Compound; Symmetry; Case; Functional; Volume [Å³/atom]
monoclinic GeSi2O6; C2, No. 5; -; PET-OMAD-S (machine-learned potential); 13.1
Al2PAs; R-3m; -1% biaxial strain in the (0001) plane; MACE-MPA-0 (machine-learned potential); 17.0